First-principles data

| Compound | Symmetry | System | Method | Remark | Result |
|---|---|---|---|---|---|
| SnGe$_{11}$ | Pmm2 | neutral Ge interstitial, 24-atom cell | GGA-PBEsol | - | density of states within about 0.4 eV of the Fermi energy 0.277 states/eV per atom |
| YZr$_{11}$ | P6/mmm | neutral missing Zr atom (next to 2 Y and 10 Zr), 36-atom cell | r2SCAN+SOC | - | density of states within about 0.4 eV of the Fermi energy 1.208 states/eV per atom |
| WPd$_{8}$ | I4/mmm | - | LDA | - | density of states within about 0.4 eV of the Fermi energy 0.814 states/eV per atom |
| TiTaSi | P31m | - | optB86b-vdW | doubtful: the average over energy may be far from the value at the Fermi level itself, and can even change the other way | density of states within about 0.4 eV of the Fermi energy 0.797 states/eV per atom |
| Sr$_{2}$Zn$_{6}$Sn$_{3}$ | P31m | neutral missing Zn atom (8-fold site), 33-atom cell | HISS+SOC | - | density of states within about 0.4 eV of the Fermi energy 0.258 states/eV per atom |
| Sr3MgAl8 | R3m | - | HISS | - | density of states within about 0.4 eV of the Fermi energy 0.450 states/eV per atom |
| WAs2 | C2/m | Nb substituting for W, 1 in 12 | TM | - | density of states within about 0.4 eV of the Fermi energy 0.414 states/eV per atom |
| L12 Au$_{3}$Cu | - | - | LDA | - | density of states within about 0.4 eV of the Fermi energy 0.297 states/eV per atom |
| InAl2N2As | Cm | P substituting for N (site 1 of 4), 1 in 12 | HSE03 | - | density of states within about 0.4 eV of the Fermi energy 0.034 states/eV per atom |
| LaIrCoO$_{6}$ | P312 | - | GGA-PBEsol | - | density of states within about 0.4 eV of the Fermi energy 0.611 states/eV per atom; spin polarization near the Fermi level -10.79 %; highest spin magnetic moment among all atomic sites 0.819 μ_B |
| Bi$_{3}$Se$_{4}$ | R-3m | S dopant on a Se site (6-fold site), 1 in 16 | LDA | - | density of states within about 0.4 eV of the Fermi energy 0.392 states/eV per atom |
| La2GaSi5 | Amm2 | - | r²SCAN | - | density of states within about 0.4 eV of the Fermi energy 0.381 states/eV per atom |